Relaxed structures from a DFT study of Mo substituting for Al at the coincidence interface of NiAl(110) with O-terminated α-quartz SiO2(0001)

They can include metastable forms and reference structures, such as a clean host or a free molecule. Learned potentials proposed many of the starting structures, and made any amorphous part.

A periodic cell (Al91MoNi92O96Si40), relaxed in r2SCAN with the first 54 atoms held:
320
Lattice="8.5906 0 0 0 20.2483 0 -0.2055 -1.1179 22.9978" pbc="T T T"
Al 0.323 1.729 0.011
Al 5.979 9.548 0.025
Al 0.394 13.598 -0.001
Ni 4.376 11.595 0.145
Ni 4.623 15.631 0.084
Ni 7.573 15.771 0.084
Al 6.074 5.73 0.183
Ni 1.766 19.882 0.2
Ni 4.412 19.917 0.238
Ni 7.407 20.069 0.189
Ni 7.306 3.6 0.286
Ni 2.131 4.267 0.263
Ni 1.568 7.398 0.301
Ni 7.726 11.599 0.334
Ni 4.506 3.777 0.377
Ni 7.671 7.635 0.387
Ni 3.167 9.546 0.438
Ni 1.755 11.624 0.533
O 2.204 10.683 20.132
Si 1.721 12.199 20.113
Si 6.151 -0.818 20.418
Si 1.805 7.101 20.401
Si 5.924 9.851 20.381
Si 6.051 14.707 20.443
Si 1.688 17.089 20.406
Si 5.831 4.633 20.533
Si 1.35 2.234 20.606
O 5.475 0.411 21.19
O 1.165 8.38 21.202
O 6.087 8.532 21.294
O 2.344 15.921 21.348
O 1.01 3.581 21.419
O 5.422 11.062 21.354
O 6.557 13.489 21.383
O 5.229 15.69 21.448
O 6.41 18.176 21.432
O 2.326 6.003 21.451
Al 2.36 9.73 21.535
O 0.728 17.831 21.503
O 6.87 3.853 21.569
O 1.46 12.817 21.64
O 1.416 0.973 21.668
O 4.889 5.296 21.715
Al -0.101 4.444 22.546
Al 3.287 5 22.596
Al 5.874 12.322 22.563
Al 5.809 16.915 22.613
Al 5.644 0.659 22.918
Al 0.334 8.46 22.94
Al 3.006 16.685 22.894
Al 0.069 16.781 22.876
Al 2.833 0.674 22.972
Al 2.891 12.56 22.989
Ni 1.487 14.754 22.977
Ni 4.698 13.735 1.829
Ni 4.666 17.79 1.835
Ni 7.378 17.812 1.775
Ni 7.426 13.737 1.915
Al 3.174 15.747 1.94
Ni 1.734 17.769 1.901
Ni 7.425 1.649 2.012
Al 0.364 3.653 2.034
Al 0.329 15.735 1.97
Al 6.061 15.761 1.975
Al 0.268 19.821 2.049
Ni 1.722 1.555 2.064
Ni 4.572 1.607 2.076
Ni 4.501 5.67 2.071
Ni 7.559 5.652 2.064
Al 6.009 7.649 2.083
Al 3.201 7.733 2.054
Ni 7.482 9.662 2.056
Al 6.047 11.709 2.067
Ni 1.757 13.707 2.1
Al 3.127 19.813 2.124
Al 6.007 19.862 2.065
Al 3.119 3.59 2.249
Al 6.005 3.658 2.203
Ni 1.771 5.699 2.185
Ni 4.723 9.707 2.191
Al 3.27 11.687 2.249
Al 0.375 7.698 2.265
Ni 1.692 9.72 2.31
Al 0.284 11.717 2.318
Al 0.274 17.769 3.926
Al 3.187 17.771 3.937
Al 6.035 13.745 4.045
Ni 1.753 15.749 3.959
Ni 4.623 15.768 3.975
Ni 7.457 15.752 4.004
Al 6.042 17.788 3.961
Al 0.286 1.59 4.094
Al 3.148 1.581 4.137
Al 6.04 1.593 4.115
Ni 7.499 3.617 4.113
Al 0.32 5.643 4.141
Al 6.041 5.635 4.105
Ni 4.611 7.649 4.082
Ni 7.445 7.651 4.102
Al 0.296 13.748 4.11
Al 3.221 13.744 4.078
Ni 1.69 19.807 4.074
Ni 4.605 19.803 4.069
Ni 7.463 19.81 4.083
Ni 1.687 3.612 4.175
Ni 4.597 3.613 4.167
Al 3.168 5.64 4.167
Ni 1.802 7.677 4.169
Al 0.291 9.698 4.215
Al 3.215 9.693 4.197
Al 6.068 9.686 4.16
Ni 1.777 11.718 4.237
Ni 4.665 11.712 4.216
Ni 7.424 11.739 4.217
Ni 1.732 17.788 5.886
Al 0.358 15.747 6.045
Al 3.141 15.751 6.034
Al 6.034 15.757 6.044
Ni 4.58 17.78 5.985
Ni 7.488 17.759 5.993
Ni 4.615 1.62 6.141
Ni 7.493 5.646 6.133
Al 6.037 7.647 6.129
Ni 1.769 13.712 6.149
Ni 4.616 13.739 6.148
Al 0.31 19.808 6.127
Al 3.148 19.823 6.087
Al 6.035 19.808 6.093
Ni 1.691 1.595 6.174
Ni 7.492 1.579 6.186
Al 0.306 3.623 6.213
Al 3.132 3.612 6.169
Al 6.079 3.602 6.178
Ni 4.624 5.607 6.151
Ni 1.715 5.66 6.181
Al 0.314 7.677 6.155
Al 3.202 7.659 6.154
Ni 1.752 9.71 6.217
Ni 4.636 9.678 6.215
Ni 7.466 9.689 6.176
Al 0.297 11.719 6.239
Al 3.21 11.712 6.218
Al 6.054 11.733 6.241
Ni 7.463 13.751 6.169
Al 3.09 17.794 7.948
Ni 4.5 15.778 8.018
Ni 7.585 15.765 8.025
Al 0.366 17.779 7.969
Al 6.016 17.761 7.98
Al 3.163 1.573 8.109
Ni 4.562 3.598 8.138
Al 3.166 5.63 8.139
Al 6.097 5.619 8.108
Ni 1.794 7.679 8.131
Ni 7.447 7.67 8.119
Ni 4.539 19.788 8.105
Ni 7.478 19.783 8.142
Al 6.057 1.525 8.169
Al 0.287 5.683 8.223
Ni 4.611 7.648 8.152
Al 0.293 9.688 8.197
Al 3.195 9.673 8.192
Al 6.073 9.689 8.165
Al 0.359 13.721 8.151
Al 3.218 13.717 8.195
Al 5.965 13.817 8.232
Al 0.301 1.561 8.257
Ni 1.725 3.623 8.288
Ni 7.569 3.588 8.287
Ni 1.799 11.716 8.259
Ni 4.635 11.693 8.266
Ni 7.398 11.759 8.347
Ni 1.775 15.697 8.286
Ni 1.776 19.825 8.26
Ni 6.071 15.824 9.843
Ni 4.502 17.731 9.794
Ni 7.465 17.831 9.797
Ni 7.493 13.793 9.942
Ni 4.569 1.601 10.014
Ni 1.78 5.648 10.022
Ni 4.672 5.699 9.96
Ni 4.684 9.638 10.021
Ni 1.708 17.764 9.969
Ni 1.876 1.586 10.076
Al 5.986 3.616 10.076
Ni 7.413 5.593 10.14
Ni 0.326 7.629 10.056
Ni 7.451 9.595 10.087
Ni 1.722 9.701 10.051
Ni 1.784 13.633 10.099
Ni 7.375 1.629 10.185
Al 6.092 7.654 10.218
Ni 5.886 19.711 10.18
Al 0.201 -0.397 10.313
Al 3.259 11.608 10.346
Al 0.304 11.735 10.325
Al 0.227 15.837 10.313
Al 3.298 15.75 10.33
Mo 3.268 -0.484 10.375
Al 3.142 7.67 10.417
Al 3.253 3.681 10.491
Al 0.408 3.579 10.62
Al 6.044 11.72 10.572
O 4.57 12.332 11.63
O 7.632 11.31 11.705
O 3.155 14.521 11.662
Al 5.991 17.453 11.657
O 0.205 15.327 12.025
Al 5.472 0.811 12.134
Al 0.937 8.04 12.203
Al 1.362 18.347 12.183
O 0.315 -0.458 12.321
O 3.643 4.139 12.263
O 0.645 4.188 12.32
Al 5.262 5.396 12.284
O 7.069 5.59 12.302
O 2.765 7.956 12.292
O 7.094 1.38 12.556
O 2.918 19.17 12.561
Si 3.949 13.496 12.656
O 4.636 17.137 12.739
O 7.249 17.373 12.867
O 0.468 9.433 13.099
O 4.466 1.727 13.208
Si 8.347 5.19 13.184
O 4.984 6.848 13.163
Si 8.15 10.735 13.184
Si 8.214 16.172 13.234
Si 8.265 0.64 13.356
Si 4.004 3.188 13.532
Si 3.823 7.833 13.543
O 5.136 14.263 13.476
Si 4.036 18.404 13.458
O 0.623 6.61 13.694
O 2.965 12.706 13.71
O 0.998 17.224 13.68
O 5.231 19.521 13.733
O 0.404 11.966 13.83
O 0.756 1.699 13.917
O 5.282 4.197 13.964
O 4.418 9.272 13.992
O 6.81 10.404 14.001
O 7.559 15.186 14.348
O 7.633 -0.147 14.645
O 7.791 4.594 14.604
O 2.89 3.104 14.694
Si 1.764 12.178 14.692
O 2.982 7.191 14.769
Si 6.086 14.589 14.764
O 3.296 17.931 14.823
Si 5.708 9.657 14.892
Si 6.152 -0.584 15.104
Si 1.814 17.386 15.141
Si 1.698 2.104 15.163
Si 6.316 4.404 15.235
Si 1.452 6.942 15.16
O 2.035 10.77 15.466
O 6.249 13.191 15.55
O 6.292 8.312 15.592
O 1.716 15.915 15.706
O 2.2 0.704 15.799
O 0.938 8.312 15.847
O 1.518 13.301 15.829
O 5.439 15.687 15.773
O 6.132 18.251 15.842
O 5.457 0.552 16
O 5.848 5.705 16.049
O 5.285 10.72 16.02
O 6.223 3.08 16.123
O 1.398 5.653 16.112
O 1.136 18.492 16.081
O 0.954 2.977 16.308
Si 1.542 9.667 16.56
Si 6.059 7.172 16.71
Si 5.727 12.132 16.657
Si 1.572 14.648 16.697
Si 5.754 16.954 16.736
Si 1.703 -0.426 16.844
Si 5.671 1.819 16.968
Si 1.227 4.366 17.09
O 2.826 9.263 17.445
O 4.393 12.655 17.389
O 0.358 10.262 17.489
O 0.199 14.773 17.542
O 4.25 2.205 17.633
O 7.39 7.078 17.633
O 4.76 7.501 17.599
O 2.878 14.737 17.637
O 4.409 17.218 17.603
O 2.982 -0.809 17.736
O 0.463 0.129 17.69
O 6.924 11.94 17.703
O 7.057 16.723 17.666
O -0.124 4.641 17.946
O 2.568 4.217 18.019
O 6.755 1.436 18.078
Si 3.863 8.548 18.447
Si 3.844 13.733 18.446
Si 8.052 11.138 18.518
Si 8.144 15.892 18.524
Si 3.87 18.395 18.59
Si 3.598 3.176 18.745
Si 7.951 5.991 18.688
Si 8.04 0.762 18.763
O 0.805 16.749 19.087
O 4.818 9.606 19.2
O 0.372 12.283 19.233
O 5.111 14.417 19.158
O 5.206 19.071 19.155
O 0.654 6.564 19.43
O 0.183 1.961 19.544
O 4.844 3.89 19.504
O 3.051 7.69 19.56
O 7.333 10.211 19.632
O 2.93 13.098 19.588
O 6.741 5.652 19.699
O 7.591 -0.4 19.781
O 2.768 2.323 19.834
O 7.416 15.318 19.833
O 2.957 17.912 19.826

A periodic cell (Al91MoNi92O96Si40), relaxed in r2SCAN with the first 54 atoms held:
320
Lattice="8.5906 0 0 0 20.2483 0 -0.2055 -1.1179 22.9978" pbc="T T T"
Al 0.323 1.729 0.011
Al 5.979 9.548 0.025
Al 0.394 13.598 -0.001
Ni 4.376 11.595 0.145
Ni 4.623 15.631 0.084
Ni 7.573 15.771 0.084
Al 6.074 5.73 0.183
Ni 1.766 19.882 0.2
Ni 4.412 19.917 0.238
Ni 7.407 20.069 0.189
Ni 7.306 3.6 0.286
Ni 2.131 4.267 0.263
Ni 1.568 7.398 0.301
Ni 7.726 11.599 0.334
Ni 4.506 3.777 0.377
Ni 7.671 7.635 0.387
Ni 3.167 9.546 0.438
Ni 1.755 11.624 0.533
O 2.204 10.683 20.132
Si 1.721 12.199 20.113
Si 6.151 -0.818 20.418
Si 1.805 7.101 20.401
Si 5.924 9.851 20.381
Si 6.051 14.707 20.443
Si 1.688 17.089 20.406
Si 5.831 4.633 20.533
Si 1.35 2.234 20.606
O 5.475 0.411 21.19
O 1.165 8.38 21.202
O 6.087 8.532 21.294
O 2.344 15.921 21.348
O 1.01 3.581 21.419
O 5.422 11.062 21.354
O 6.557 13.489 21.383
O 5.229 15.69 21.448
O 6.41 18.176 21.432
O 2.326 6.003 21.451
Al 2.36 9.73 21.535
O 0.728 17.831 21.503
O 6.87 3.853 21.569
O 1.46 12.817 21.64
O 1.416 0.973 21.668
O 4.889 5.296 21.715
Al -0.101 4.444 22.546
Al 3.287 5 22.596
Al 5.874 12.322 22.563
Al 5.809 16.915 22.613
Al 5.644 0.659 22.918
Al 0.334 8.46 22.94
Al 3.006 16.685 22.894
Al 0.069 16.781 22.876
Al 2.833 0.674 22.972
Al 2.891 12.56 22.989
Ni 1.487 14.754 22.977
Ni 4.701 13.737 1.82
Ni 4.662 17.788 1.836
Ni 7.375 17.816 1.774
Ni 7.428 13.737 1.922
Al 3.174 15.746 1.941
Ni 1.739 17.775 1.906
Ni 7.424 1.647 2.006
Al 0.362 3.654 2.038
Al 3.2 7.734 2.048
Al 0.33 15.738 1.968
Al 6.061 15.761 1.976
Al 0.269 19.822 2.047
Ni 1.721 1.559 2.066
Ni 4.57 1.611 2.08
Ni 4.499 5.673 2.073
Ni 7.556 5.651 2.073
Al 6.009 7.649 2.077
Ni 7.483 9.664 2.051
Al 6.048 11.713 2.066
Ni 1.758 13.706 2.098
Al 3.128 19.816 2.124
Al 6.002 19.864 2.062
Al 6.005 3.662 2.206
Ni 1.768 5.7 2.187
Ni 4.723 9.712 2.183
Al 3.271 11.693 2.247
Al 3.118 3.595 2.255
Al 0.375 7.699 2.263
Ni 1.691 9.724 2.305
Al 0.284 11.72 2.318
Al 0.271 17.769 3.92
Al 3.19 17.774 3.942
Al 6.034 13.75 4.046
Ni 1.754 15.751 3.955
Ni 4.624 15.773 3.979
Ni 7.457 15.755 3.999
Al 6.038 17.79 3.964
Al 0.28 1.592 4.093
Al 3.144 1.582 4.14
Al 6.039 1.595 4.113
Ni 7.498 3.616 4.128
Al 6.045 5.636 4.111
Ni 4.607 7.65 4.062
Ni 7.446 7.655 4.093
Al 6.068 9.691 4.147
Al 3.222 13.749 4.079
Al 0.299 13.753 4.11
Ni 1.69 19.809 4.076
Ni 4.603 19.808 4.068
Ni 7.457 19.809 4.067
Ni 1.677 3.604 4.184
Ni 4.599 3.611 4.176
Al 0.32 5.646 4.155
Al 3.16 5.638 4.175
Ni 1.807 7.684 4.157
Al 0.295 9.701 4.209
Al 3.216 9.698 4.188
Ni 1.781 11.722 4.235
Ni 4.667 11.715 4.213
Ni 7.423 11.744 4.218
Ni 1.725 17.794 5.886
Al 0.36 15.748 6.042
Al 3.143 15.758 6.033
Al 6.035 15.761 6.049
Ni 4.577 17.802 6.003
Ni 7.489 17.755 5.986
Ni 4.612 1.61 6.145
Ni 4.628 5.602 6.14
Al 0.328 7.693 6.15
Al 3.206 7.667 6.143
Al 6.026 7.656 6.101
Al 0.293 19.803 6.112
Al 3.14 19.823 6.081
Al 6.036 19.808 6.086
Ni 1.676 1.573 6.169
Ni 7.487 1.572 6.173
Al 3.119 3.615 6.174
Al 6.082 3.603 6.192
Ni 1.702 5.685 6.206
Ni 7.503 5.674 6.174
Ni 1.767 9.735 6.201
Ni 4.636 9.692 6.206
Ni 7.458 9.709 6.151
Al 0.299 11.728 6.234
Al 3.216 11.726 6.215
Al 6.055 11.75 6.242
Ni 1.77 13.717 6.152
Ni 4.618 13.751 6.154
Ni 7.469 13.755 6.173
Al 0.305 3.636 6.252
Ni 4.492 15.788 8.029
Ni 7.595 15.762 8.026
Al 0.361 17.77 7.954
Al 3.085 17.793 7.955
Al 6.035 17.761 7.976
Al 3.151 1.571 8.102
Ni 4.546 3.58 8.139
Al 3.197 5.642 8.123
Al 6.074 5.62 8.125
Ni 1.825 7.696 8.137
Ni 4.627 7.67 8.133
Ni 7.423 7.686 8.055
Ni 4.549 19.785 8.063
Ni 7.476 19.787 8.138
Al 6.049 1.517 8.165
Al 0.291 9.687 8.163
Al 3.206 9.696 8.193
Al 6.082 9.717 8.151
Al 0.368 13.729 8.159
Al 3.22 13.723 8.198
Al 5.969 13.83 8.243
Ni 1.722 19.831 8.22
Al 0.288 1.579 8.252
Ni 7.552 3.603 8.334
Ni 1.796 11.727 8.254
Ni 4.639 11.707 8.269
Ni 1.786 15.702 8.289
Ni 1.742 3.63 8.359
Mo 0.305 5.696 8.381
Ni 7.407 11.775 8.361
Ni 6.083 15.837 9.846
Ni 4.537 17.733 9.767
Ni 7.49 17.824 9.798
Ni 7.504 13.811 9.949
Ni 4.556 1.551 10.006
Ni 4.653 5.697 9.978
Ni 0.289 7.567 10.024
Ni 1.676 9.69 10.03
Ni 4.716 9.652 10.011
Ni 1.685 17.8 9.956
Ni 1.848 1.562 10.064
Al 5.94 3.566 10.089
Ni 1.931 5.656 10.092
Ni 7.489 9.592 10.065
Ni 1.798 13.639 10.108
Ni 7.376 1.621 10.173
Ni 7.317 5.556 10.232
Al 6.104 7.664 10.201
Ni 5.919 19.698 10.177
Al 0.147 -0.396 10.341
Al 0.307 11.733 10.345
Al 0.249 15.855 10.317
Al 3.19 7.716 10.424
Al 3.252 11.596 10.35
Al 3.291 15.795 10.352
Al 3.301 19.721 10.45
Al 3.272 3.615 10.511
Al 0.406 3.598 10.608
Al 6.055 11.714 10.596
O 4.563 12.334 11.63
O 7.617 11.384 11.741
O 3.153 14.527 11.654
Al 6.006 17.505 11.659
O 0.196 15.33 12.022
Al 5.525 0.869 12.097
Al 0.927 8.141 12.15
Al 1.364 18.349 12.179
O 0.328 -0.437 12.317
O 3.634 4.119 12.279
O 0.638 4.197 12.31
Al 5.231 5.387 12.302
O 7.037 5.563 12.326
O 2.746 8.003 12.289
O 2.918 19.191 12.536
O 7.121 1.426 12.595
Si 3.942 13.5 12.654
O 4.621 17.159 12.699
O 7.239 17.373 12.887
O 4.955 6.859 13.146
O 0.429 9.466 13.123
O 4.482 1.718 13.197
Si 8.342 5.189 13.19
Si 8.123 10.777 13.208
Si 8.208 16.172 13.236
Si 8.281 0.652 13.37
Si 4.027 18.42 13.44
Si 4.013 3.17 13.547
Si 3.801 7.847 13.542
O 5.128 14.269 13.474
O 0.6 6.606 13.699
O 2.954 12.713 13.707
O 0.994 17.225 13.68
O 5.237 19.513 13.729
O 0.785 1.696 13.93
O 0.389 11.992 13.867
O 5.276 4.197 13.975
O 4.404 9.277 14.006
O 6.777 10.44 14.012
O 7.559 15.177 14.346
O 7.643 -0.154 14.644
O 7.793 4.576 14.607
O 2.915 3.084 14.721
Si 1.765 12.184 14.705
O 2.963 7.189 14.759
Si 6.082 14.588 14.762
O 3.295 17.932 14.805
Si 5.694 9.666 14.903
Si 6.155 -0.585 15.096
Si 1.818 17.381 15.135
Si 1.713 2.096 15.185
Si 6.319 4.403 15.241
Si 1.432 6.941 15.15
O 2.037 10.767 15.464
O 6.237 13.189 15.547
O 6.293 8.322 15.591
O 1.728 15.907 15.696
O 2.206 0.693 15.816
O 0.929 8.312 15.847
O 5.441 15.691 15.77
O 6.137 18.256 15.847
O 1.541 13.298 15.854
O 5.463 0.556 15.991
O 5.856 5.714 16.042
O 5.271 10.717 16.043
O 6.219 3.086 16.136
O 1.395 5.655 16.112
O 1.144 18.479 16.088
O 0.962 2.974 16.32
Si 1.536 9.666 16.557
Si 6.061 7.179 16.708
Si 5.719 12.136 16.662
Si 1.578 14.655 16.704
Si 5.754 16.958 16.734
Si 1.701 -0.437 16.854
Si 5.67 1.816 16.97
Si 1.229 4.37 17.093
O 2.818 9.262 17.448
O 4.386 12.667 17.389
O 0.352 10.268 17.483
O 0.199 14.782 17.538
O 4.247 2.199 17.636
O 7.389 7.082 17.636
O 4.759 7.506 17.593
O 4.406 17.22 17.599
O 0.454 0.119 17.689
O 6.919 11.949 17.707
O 2.875 14.755 17.656
O 7.052 16.725 17.671
O 2.977 -0.811 17.753
O -0.124 4.644 17.948
O 2.571 4.221 18.022
O 6.751 1.432 18.082
Si 3.86 8.549 18.446
Si 8.049 11.143 18.516
Si 3.84 13.741 18.452
Si 8.142 15.895 18.525
Si 3.871 18.391 18.594
Si 3.598 3.176 18.746
Si 7.949 5.994 18.688
Si 8.039 0.759 18.765
O 0.803 16.753 19.088
O 4.816 9.605 19.202
O 0.373 12.284 19.233
O 5.111 14.421 19.159
O 5.209 19.068 19.155
O 0.652 6.565 19.433
O 0.185 1.958 19.542
O 4.846 3.888 19.504
O 3.051 7.688 19.559
O 7.331 10.214 19.629
O 2.931 13.099 19.593
O 6.74 5.654 19.7
O 7.593 -0.4 19.786
O 2.769 2.325 19.837
O 7.418 15.317 19.834
O 2.963 17.904 19.832

A periodic cell (Al91MoNi92O96Si40), relaxed in r2SCAN with the first 54 atoms held:
320
Lattice="8.5906 0 0 0 20.2483 0 -0.2055 -1.1179 22.9978" pbc="T T T"
Al 0.323 1.729 0.011
Al 5.979 9.548 0.025
Al 0.394 13.598 -0.001
Ni 4.376 11.595 0.145
Ni 4.623 15.631 0.084
Ni 7.573 15.771 0.084
Al 6.074 5.73 0.183
Ni 1.766 19.882 0.2
Ni 4.412 19.917 0.238
Ni 7.407 20.069 0.189
Ni 7.306 3.6 0.286
Ni 2.131 4.267 0.263
Ni 1.568 7.398 0.301
Ni 7.726 11.599 0.334
Ni 4.506 3.777 0.377
Ni 7.671 7.635 0.387
Ni 3.167 9.546 0.438
Ni 1.755 11.624 0.533
O 2.204 10.683 20.132
Si 1.721 12.199 20.113
Si 6.151 -0.818 20.418
Si 1.805 7.101 20.401
Si 5.924 9.851 20.381
Si 6.051 14.707 20.443
Si 1.688 17.089 20.406
Si 5.831 4.633 20.533
Si 1.35 2.234 20.606
O 5.475 0.411 21.19
O 1.165 8.38 21.202
O 6.087 8.532 21.294
O 2.344 15.921 21.348
O 1.01 3.581 21.419
O 5.422 11.062 21.354
O 6.557 13.489 21.383
O 5.229 15.69 21.448
O 6.41 18.176 21.432
O 2.326 6.003 21.451
Al 2.36 9.73 21.535
O 0.728 17.831 21.503
O 6.87 3.853 21.569
O 1.46 12.817 21.64
O 1.416 0.973 21.668
O 4.889 5.296 21.715
Al -0.101 4.444 22.546
Al 3.287 5 22.596
Al 5.874 12.322 22.563
Al 5.809 16.915 22.613
Al 5.644 0.659 22.918
Al 0.334 8.46 22.94
Al 3.006 16.685 22.894
Al 0.069 16.781 22.876
Al 2.833 0.674 22.972
Al 2.891 12.56 22.989
Ni 1.487 14.754 22.977
Ni 4.699 13.732 1.823
Ni 4.662 17.79 1.834
Ni 7.373 17.814 1.772
Ni 7.426 13.738 1.92
Al 3.175 15.745 1.939
Ni 1.737 17.773 1.903
Ni 7.423 1.648 2.015
Al 0.363 3.654 2.034
Al 0.327 15.736 1.966
Al 6.058 15.76 1.976
Al 0.269 19.823 2.045
Ni 1.72 1.559 2.068
Ni 4.569 1.609 2.088
Ni 4.498 5.673 2.065
Ni 7.555 5.651 2.064
Al 6.008 7.649 2.083
Al 3.2 7.734 2.053
Ni 7.48 9.661 2.06
Al 6.047 11.71 2.066
Ni 1.756 13.71 2.099
Al 3.125 19.818 2.122
Al 6.001 19.865 2.061
Al 6.001 3.658 2.204
Ni 1.767 5.701 2.183
Ni 4.722 9.709 2.189
Al 3.269 11.688 2.249
Al 3.117 3.592 2.252
Al 0.371 7.698 2.265
Ni 1.691 9.719 2.312
Al 0.284 11.717 2.318
Al 0.268 17.769 3.911
Al 3.188 17.771 3.933
Al 6.032 13.747 4.045
Ni 1.75 15.748 3.954
Ni 4.62 15.768 3.978
Ni 7.457 15.753 4.003
Al 6.035 17.787 3.96
Al 0.28 1.594 4.107
Al 3.135 1.581 4.148
Al 6.04 1.595 4.122
Ni 7.496 3.625 4.113
Al 0.317 5.644 4.139
Al 6.032 5.636 4.104
Ni 7.442 7.647 4.106
Ni 4.609 7.653 4.078
Al 0.295 13.747 4.111
Al 3.219 13.744 4.078
Ni 1.686 19.805 4.073
Ni 4.599 19.805 4.062
Ni 7.46 19.806 4.063
Ni 1.682 3.621 4.18
Ni 4.591 3.609 4.173
Al 3.166 5.644 4.162
Ni 1.798 7.682 4.167
Al 0.287 9.702 4.215
Al 3.214 9.695 4.197
Al 6.067 9.687 4.16
Ni 1.776 11.715 4.239
Ni 4.664 11.712 4.216
Ni 7.42 11.743 4.217
Ni 1.718 17.777 5.865
Al 0.354 15.739 6.043
Al 3.135 15.751 6.031
Al 6.034 15.754 6.043
Ni 4.562 17.787 5.989
Ni 7.497 17.754 5.972
Ni 4.605 1.608 6.146
Ni 4.611 5.608 6.146
Ni 7.493 5.657 6.126
Al 6.032 7.651 6.129
Al 0.305 19.81 6.123
Al 3.129 19.82 6.089
Al 6.029 19.804 6.072
Ni 1.671 1.584 6.204
Ni 7.486 1.57 6.211
Al 0.304 3.618 6.236
Al 3.117 3.612 6.176
Al 6.072 3.604 6.18
Ni 1.708 5.678 6.162
Al 0.31 7.686 6.155
Al 3.199 7.666 6.15
Ni 1.749 9.716 6.216
Ni 4.636 9.681 6.215
Ni 7.462 9.695 6.179
Al 0.296 11.721 6.24
Al 3.21 11.715 6.217
Al 6.05 11.739 6.241
Ni 1.769 13.709 6.152
Ni 4.611 13.746 6.153
Ni 7.463 13.745 6.173
Al 6.025 17.745 7.945
Ni 4.485 15.789 8.024
Ni 7.588 15.756 8.031
Al 0.363 17.763 7.953
Al 3.082 17.789 7.953
Al 3.172 1.577 8.119
Ni 4.547 3.612 8.142
Al 3.162 5.647 8.131
Al 6.08 5.638 8.104
Ni 1.79 7.692 8.126
Ni 7.441 7.681 8.128
Ni 4.56 19.77 8.051
Ni 7.459 19.767 8.105
Al 6.024 1.524 8.171
Al 0.286 5.697 8.228
Ni 4.606 7.659 8.151
Al 0.29 9.698 8.198
Al 3.192 9.684 8.192
Al 6.07 9.699 8.169
Al 0.364 13.725 8.156
Al 3.219 13.722 8.2
Al 5.963 13.829 8.236
Ni 7.536 3.632 8.291
Ni 1.798 11.726 8.262
Ni 4.633 11.704 8.263
Ni 7.397 11.772 8.349
Ni 1.78 15.7 8.288
Ni 1.72 19.831 8.27
Mo 0.286 1.581 8.404
Ni 1.723 3.63 8.357
Ni 4.564 17.751 9.759
Ni 7.455 17.797 9.779
Ni 7.493 13.809 9.946
Ni 6.061 15.819 9.852
Ni 4.576 1.594 10.032
Ni 1.794 5.684 10.022
Ni 4.662 5.719 9.967
Ni 4.677 9.663 10.02
Ni 1.688 17.798 9.962
Ni 1.936 1.583 10.122
Al 5.952 3.631 10.084
Ni 7.385 5.63 10.146
Ni 0.326 7.643 10.06
Ni 7.453 9.617 10.089
Ni 1.716 9.718 10.053
Ni 1.792 13.656 10.107
Ni 7.305 1.654 10.215
Al 6.074 7.688 10.224
Ni 5.926 19.725 10.184
Al 0.302 11.759 10.328
Al 0.246 15.856 10.323
Al 0.069 -0.429 10.372
Al 3.148 7.701 10.424
Al 3.257 11.627 10.35
Al 3.297 15.81 10.353
Al 3.328 19.734 10.417
Al 3.264 3.698 10.504
Al 0.392 3.621 10.594
Al 6.043 11.741 10.574
O 4.569 12.355 11.628
O 7.633 11.315 11.705
O 3.158 14.547 11.66
Al 6.019 17.514 11.662
O 0.196 15.345 12.031
Al 5.512 0.842 12.144
Al 0.944 8.041 12.208
Al 1.379 18.366 12.183
O 0.319 -0.426 12.316
O 0.639 4.181 12.304
O 3.63 4.159 12.278
Al 5.269 5.404 12.289
O 7.076 5.603 12.301
O 2.77 7.967 12.3
O 2.918 19.207 12.563
O 7.091 1.429 12.663
Si 3.949 13.519 12.655
O 4.63 17.177 12.697
O 7.242 17.388 12.9
O 0.466 9.434 13.097
O 4.435 1.728 13.177
Si 8.355 5.19 13.178
O 4.991 6.855 13.169
Si 8.152 10.739 13.183
Si 8.215 16.189 13.245
Si 8.279 0.653 13.39
Si 4.032 18.429 13.448
Si 4.007 3.192 13.53
Si 3.829 7.839 13.549
O 5.137 14.283 13.476
O 0.635 6.607 13.691
O 2.965 12.725 13.708
O 1.002 17.239 13.686
O 5.246 19.532 13.726
O 0.41 11.969 13.825
O 0.795 1.693 13.932
O 5.299 4.19 13.952
O 4.422 9.278 13.997
O 6.813 10.412 14.002
O 7.566 15.193 14.356
O 7.802 4.592 14.597
O 7.665 -0.173 14.664
O 2.916 3.111 14.716
Si 1.767 12.186 14.69
O 2.989 7.191 14.774
Si 6.09 14.598 14.765
O 3.313 17.928 14.816
Si 5.713 9.664 14.894
Si 6.166 -0.583 15.101
Si 1.829 17.389 15.14
Si 1.726 2.106 15.182
Si 6.327 4.406 15.229
Si 1.458 6.944 15.161
O 2.039 10.776 15.463
O 6.249 13.197 15.546
O 6.298 8.321 15.595
O 1.728 15.915 15.699
O 2.222 0.707 15.82
O 0.942 8.316 15.842
O 1.518 13.304 15.831
O 5.44 15.693 15.775
O 6.125 18.259 15.849
O 5.472 0.567 15.983
O 5.856 5.713 16.032
O 5.287 10.726 16.022
O 6.231 3.092 16.129
O 1.401 5.657 16.116
O 1.159 18.491 16.09
O 0.967 2.979 16.317
Si 1.545 9.672 16.556
Si 6.062 7.175 16.706
Si 5.729 12.139 16.656
Si 1.573 14.654 16.695
Si 5.751 16.96 16.739
Si 1.713 -0.425 16.855
Si 5.678 1.825 16.965
Si 1.234 4.371 17.095
O 2.828 9.265 17.442
O 4.394 12.662 17.387
O 0.359 10.265 17.485
O 0.197 14.784 17.535
O 4.254 2.207 17.63
O 7.39 7.076 17.632
O 4.761 7.501 17.594
O 2.874 14.74 17.642
O 4.403 17.218 17.605
O 0.464 0.128 17.691
O 6.926 11.946 17.702
O 7.053 16.731 17.672
O 2.987 -0.801 17.756
O -0.12 4.642 17.948
O 2.574 4.223 18.024
O 6.756 1.434 18.077
Si 3.863 8.547 18.445
Si 3.842 13.736 18.447
Si 8.052 11.14 18.515
Si 8.142 15.896 18.523
Si 3.872 18.393 18.597
Si 3.6 3.175 18.745
Si 7.95 5.991 18.688
Si 8.041 0.761 18.764
O 0.805 16.751 19.087
O 4.817 9.604 19.2
O 0.373 12.284 19.233
O 5.109 14.42 19.159
O 5.211 19.066 19.155
O 0.651 6.565 19.433
O 0.182 1.961 19.545
O 4.847 3.885 19.506
O 3.049 7.688 19.555
O 7.331 10.213 19.628
O 2.932 13.096 19.589
O 6.74 5.653 19.698
O 7.592 -0.399 19.783
O 2.767 2.322 19.832
O 7.417 15.316 19.831
O 2.961 17.909 19.832
